DFT results

Crystal; Case; Theory; Remark; Activation barrier relative to the adsorbed reactant [eV]
reaction Ru(cyclo[C(CH(CH2)(CH3))CHCHC(CH3)CHCH])(chd)* → Ru(chd)* + cyclo[C(CH(CH2)(CH3))CHCHC(CH3)CHCH]* on Ru(10-15); chd: 1,3-cyclohexadiene; r2SCAN+rVV10//rev-vdW-DF2; "the same calculation in rev-vdW-DF2 missed its lab check; the barrier may be too low, as DFT didn't follow the whole path"; 0.11
*AlCl2 → *AlCl + *Cl over Mo(110); -; optB88-vdW//rev-vdW-DF2; the same calculation in rev-vdW-DF2 missed its lab check; 0.02